Crystal; Space group; Case; Method; Result
Mn4FeSn3; P-31m; -; r²SCAN; "density 7.54 g/cm³; energy above competing phases 117 meV/atom; cohesive energy 3.36 eV/atom; states at Fermi level 0.48 per eV per atom"
PdTa3S6; P6322; spin polarization neglected; r²SCAN+rVV10; "density 7.85 g/cm³; cohesive energy 5.91 eV/atom; states at Fermi level 0.669 per eV per atom"